Calculated properties

crystal & case & method & remark & result \\
\hline
CH3COOH + Si(OH)3(N(SiH3)2) → Si(OH)3(OC(O)(CH3)) + SiH3(NHSiH3) (aqueous phase) & 1 mol dm⁻³ in pure water, undissociated forms, no explicit solvent & DLPNO-CCSD(T)/CBS//B3LYP-D4 plus ωB97M-V/SMD solvation & checked against only a few measurements & Gibbs energy of reaction at 25 °C -16.8 kJ/mol \\
process S(O)2(OH)(OOH) + SiH2(OH)(AsH2) → H2SO4 + SiH2(OH)(OAsH2) in the aqueous phase & 1 mol dm⁻³ in pure water, undissociated forms, no explicit solvent & ωB97M-V/SMD//B3LYP-D4 & checked against only a few measurements & Gibbs energy of reaction at 25 °C -410.5 kJ/mol; electronic energy of reaction -415.3 kJ/mol \\
aqueous reaction H3PO4 + Ga(OH)2(NHGaF2(H2O))(H2O) → P(O)(OH)2(OGaF2(H2O)) + Ga(OH)2(NH2)(H2O) & 1 mol dm⁻³ in pure water, undissociated forms, no explicit solvent & ωB97M-V/C-PCM//B3LYP-D4 & checked against only a few measurements & Gibbs energy of reaction at 25 °C -28.9 kJ/mol \\
process SiH2F(SiH3) + NH2OH → SiH2F(ONH2) + SiH4 in the aqueous phase & 1 mol dm⁻³ in pure water, undissociated forms, no explicit solvent & ωB97M-V/C-PCM//B3LYP-D4 & checked against only a few measurements & Gibbs energy of reaction at 25 °C -108.9 kJ/mol \\
the aqueous reaction HCl + Cd(OH)(SH)(H2O)2 → H2S + CdCl(OH)(H2O)2 & undissociated molecules at 1 mol/L in pure water, no explicit solvent & PBE0-D3(BJ)/SMD//B3LYP-D4 & checked against only a few measurements & Gibbs energy of reaction at 25 °C -42.0 kJ/mol \\
aqueous reaction NH2OH + H16Si10 (SMILES [SiH2]1[SiH]2[SiH2][SiH]3[SiH2][SiH]1[SiH2][SiH]([SiH2]2)[SiH2]3) → H17NOSi10 (SMILES NO[Si]12[SiH2][SiH]3[SiH2][SiH]([SiH2][SiH]([SiH2]3)[SiH2]1)[SiH2]2) + H2 & 1 mol dm⁻³ in pure water, undissociated forms, no explicit solvent & ωB97M-V/C-PCM//B3LYP-D4 & checked against only a few measurements & Gibbs energy of reaction at 25 °C -35.0 kJ/mol \\
the aqueous reaction H2O + GeF2(OH)(GeH3) → GeH4 + GeF2(OH)2 & undissociated molecules at 1 mol/L in pure water, no explicit solvent & ωB97M-V/SMD//B3LYP-D4 & checked against only a few measurements & Gibbs energy of reaction at 25 °C 14.6 kJ/mol; electronic energy of reaction 30.4 kJ/mol \\
process S(O)2(OH)(OOH) + Si(OH)(GeH3)3 → H2SO4 + Si(OH)(GeH3)2(OGeH3) in the aqueous phase & 1 mol dm⁻³ in pure water, undissociated forms, no explicit solvent & LC-ωPBE-D3(BJ)/SMD//B3LYP-D4 & checked against only a few measurements & Gibbs energy of reaction at 25 °C -464.9 kJ/mol \\
the aqueous reaction Si(OH)2(NH2)(OSiH3) + H2O2 → Si(OH)2(NH2)(OOH) + SiH3(OH) & undissociated molecules at 1 mol/L in pure water, no explicit solvent & PBE0-D3(BJ)/SMD//B3LYP-D4 & checked against only a few measurements & Gibbs energy of reaction at 25 °C 27.0 kJ/mol \\
process Br2 + Cd(OH)(SeH)(H2O)2 → CdBr(OH)(H2O)2 + SeHBr in the aqueous phase & 1 mol dm⁻³ in pure water, undissociated forms, no explicit solvent & r2SCAN-D4/SMD//B3LYP-D4 & checked against only a few measurements & Gibbs energy of reaction at 25 °C -110.9 kJ/mol \\
process S(O)2(OH)(OOH) + Si(GeH3)4 → H2SO4 + Si(GeH3)3(OGeH3) in the aqueous phase & 1 mol dm⁻³ in pure water, undissociated forms, no explicit solvent & r2SCAN-D4/SMD//B3LYP-D4 & checked against only a few measurements & Gibbs energy of reaction at 25 °C -403.7 kJ/mol \\
the aqueous reaction HF + SiF3(Si(GeH3)(SiH3)2) → SiF4 + SiH(GeH3)(SiH3)2 & undissociated molecules at 1 mol/L in pure water, no explicit solvent & r2SCAN-D4/SMD//B3LYP-D4 & checked against only a few measurements; the continuum hydrates HF too weakly & Gibbs energy of reaction at 25 °C -117.5 kJ/mol \\